First-principles data

NaInSe2 (R-3m), substitutional As impurity at the Se site, on 1 of 14 sublattice sites
functional: PBE+D3
remark: doubtful: it includes the strain energy of another functional's geometry
substitution energy: 2.2 eV

MoSeTe (P6_3mc), isolated sheet, 2-layer slab
functional: LDA (VWN)
calculated band gap: 0.7 eV

InGaNAs, film with its surfaces parallel to the (11-20) planes, around 7 Å in thickness, indices relative to the ordered structure's axes, outermost As exchanged for P
functional: DFT (PBE)
electron affinity: 4.5 eV

RuNiSi2 (Pmn21), (100) surface, 9.0 Å film
functional: hybrid DFT (HSE06)
calculated band gap: 0.0 eV

Sn2PtSe6 (P-3m1), substitutional Al impurity at the Sn site, on 1 of 8 sublattice sites
functional: PBE+D3(BJ)
remark: doubtful
substitution energy: -1.0 eV

Ge2STe (Cm), (010) surface, 4.0 Å film
functional: HSE06@PBE
calculated smallest direct gap: 1.858 eV

(100)-oriented AlPO4 surface (I-4), 10.1 Å thick film
functional: PBE+D3(BJ)
remark: doubtful: it includes the strain energy of another functional's geometry
surface energy: 1.2 J/m²

ZrNbCN (P4/mmm), neutral Nb monovacancy, 32-atom supercell, referenced to the pure elements
functional: DFT (PBE)
formation energy: 2.7 eV